First-principles data

[ωB97M-V//r2SCAN+rVV10] MoCl5 adsorbed at the bare (100) facet of MgO, coverage 0.71 per nm², intact (remark: not checked against measurements; a bond of the surface opens): electronic adsorption energy ΔE_ads, exothermic negative = -2.94 eV
[DD-r2SCAN] θ-Al2O3 (C2/m), F on O's site next to a vacancy of O, in its lowest form at each charge (remark: the supercell may bias an open shell's anisotropy; not checked against measurements): minimum principal component of the elastic dipole tensor for q = 0 (positive = expansive) = -5.2 eV, intermediate eigenvalue of the elastic dipole tensor in charge state 0 (positive for lattice expansion) = 3.2 eV, largest principal value of the elastic dipole tensor in charge state 0 (positive for lattice expansion) = 6.5 eV
[transition-state theory on RPBE//r2SCAN+rVV10] H-covered 4H-SiC(0001) with bilayer steps, reaction NH2(g) + H* → NH3(g) (abstraction by a radical) at a surface C atom at a step's edge, 2.62 nm² cell (remark: r2SCAN+rVV10 missed its lab check on barriers): decadic logarithm of the rate per available site in 1/s, from the gas phase over the barrier, at 1 Torr and 1100 °C = 2.5, decadic logarithm of the rate per available site in 1/s, from the gas phase over the barrier, at 1 Torr and 1350 °C = 2.8, decadic logarithm of the rate per available site in 1/s, from the gas phase over the barrier, at 1 Torr and 1600 °C = 3.0
[RPBE] O segregated at the Σ9 (221)[1-10] symmetric tilt grain boundary in fcc Cu, one solute atom per 0.77 nm² (remark: the same calculation in r2SCAN missed its lab check): E_seg at the most stable segregation site, relative to an interstitial site in bulk Cu (negative if bound) = -0.76 eV